Calculated properties

crystal, space group, functional, result
AuInS2, R-3m, DFT (r2SCAN), theoretical min. direct gap 1.48 eV
Ca5Ni4V6O24, I4122, hybrid DFT (HSE06), theoretical min. direct gap 4.36 eV; theoretical density 3.95 g/cc; energy relative to the most stable decomposition products -14 meV per atom